{"compound": "hexagonal La2O3", "system": "Co(La) center, charge +3, spin 5/2, about Cs symmetry, nucleus: La with 7 O at 2.32 to 2.75 Å, 3.4 Å from the atom with the most spin, mean of 2 alike", "method": "PBEsol on HSE06 geometries", "remark": "hardly checked against measurements for such a metal; a lower, rearranged state exists; not a gapped ground state in this method; the isotropic part lacks core polarization", "isotropic HFCC for lanthanum-139 [MHz]": 7.04, "axial component T of the ¹³⁹La A-tensor (A∥ = a_iso + 2T) [MHz]": 2.65}